Simulation summary

r2SCAN+rVV10 with HSE06 band edges run on BaS(100)/GeAsSe(001) finished: valence offset (film less substrate) = 0.505 eV, conduction offset (film less substrate) = 1.29 eV
r2SCAN+rVV10 with HSE06 band edges run on In₂O₃(110)/Dy₂O₃(110) (remark: 4f levels left out) finished: valence offset (film less substrate) = 0.216 eV, conduction offset (film less substrate) = -2.67 eV
r2SCAN+rVV10 with HSE06 band edges run on Li₂ZrF₆(10-11)/BiNbO₄(110) finished: valence offset (film less substrate) = -2.91 eV, conduction offset (film less substrate) = 1.94 eV
r2SCAN+rVV10 with HSE06 band edges run on ZnF₂(110)/NiCl₂(0001) finished: valence offset (film less substrate) = -2.29 eV, conduction offset (film less substrate) = -0.369 eV
r2SCAN+rVV10 with HSE06 band edges run on Fm-3m SrO(100) on P2/c ScTaO4(110) finished: valence offset (film less substrate) = 2.12 eV, conduction offset (film less substrate) = 1.10 eV
r2SCAN+rVV10 with HSE06 band edges run on Mg₂Si(110)/YNiSb(110) finished: valence offset (film less substrate) = -0.341 eV, conduction offset (film less substrate) = -0.204 eV
r2SCAN+rVV10 with HSE06 band edges run on F-43m AlAs(111)B on R3m InSe(0001), fit 2 finished: valence offset (film less substrate) = 0.851 eV, conduction offset (film less substrate) = 1.71 eV
r2SCAN+rVV10 with HSE06 band edges run on MgF₂(101)/PtF₄(110), coincidence cell 3 finished: valence offset (film less substrate) = -1.68 eV, conduction offset (film less substrate) = 4.65 eV
r2SCAN+rVV10 with HSE06 band edges run on R-3c AlF3(11-20) on P42/mcm AgTaF6(102), fit 3 finished: valence offset (film less substrate) = -4.57 eV, conduction offset (film less substrate) = 0.981 eV
r2SCAN+rVV10 with HSE06 band edges run on Fm-3m KF(100) on C2/m Ga2O3(100) finished: valence offset (film less substrate) = -1.88 eV, conduction offset (film less substrate) = 2.35 eV
r2SCAN+rVV10 with HSE06 band edges run on R-3 La4Ti3O12(10-14) on Fm-3m BaTe(100) finished: valence offset (film less substrate) = -2.38 eV, conduction offset (film less substrate) = 0.0681 eV
r2SCAN+rVV10 with HSE06 band edges run on P4/nmm SnO(001) on Ia-3 Ho2O3(100) (remark: 4f levels left out) finished: valence offset (film less substrate) = 3.73 eV, conduction offset (film less substrate) = -1.57 eV